compound	space group	case	functional	remark	result
paratellurite (O2Te)	-	F_O defect	r2SCAN with HSE06 band edges	-	(1-/1+) CTL above the VBM 2.82 eV; (1-/1+) CTL below the CBM 1.33 eV
GaInS3	Cmc21	N_S defect, site 4a at 0 0.28 0.24	r2SCAN+rVV10 with HSE06 band edges	-	(1-/0) CTL above the VBM 0.81 eV; (1-/0) CTL below the CBM 1.96 eV
HfS2	Fd-3m	(111) surface, ending in half a plane of Hf over 4 S	r²SCAN	-	surface relaxation Δz of the outer Hf atoms (relative to the slab center, outward positive) -0.38 Å
SiGe	F-43m	O migration by the interstitial mechanism, ordered zinc-blende, charge 0	r²SCAN	The final single points moved r2SCAN's barrier by -0.16 eV, so it depends on the k-points, or on which electronic state a run finds	E_m (3D) 2.07 eV
AgBaSb	P63/mmc	Te_Sb defect, in the growth that favours it most	r2SCAN+rVV10 with HSE06 band edges	-	formation energy with the Fermi level at midgap 1.31 eV
BaCu6Ge2S8	Pbcm	Cu_Ba defect, in the growth that favours it most	r2SCAN with HSE06 band edges	-	formation energy with the Fermi level at midgap 0.88 eV
chalcopyrite AgInTe2	-	Te_i defect	HSE06	-	(0/1+) CTL above the VBM 0.12 eV; (0/1+) CTL below the CBM 0.87 eV
chalcopyrite BeGeP2	-	C_P defect	HSE06	-	(1-/0) CTL above the VBM 0.06 eV; (1-/0) CTL below the CBM 1.56 eV